With AM05, we obtain for Ir substituting for Rh in RuRhAl2 [Fm-3m] (1 in 8) (remark: doubtful) a density of electronic states g(E) within roughly 0.4 eV on either side of the Fermi level of 0.431 states/eV per atom. With optB86b-vdW, we obtain for a (0001)-cut slab of AcAt$_3$ (about 12 Å thick) a conduction band minimum below the vacuum level of 3.3 eV.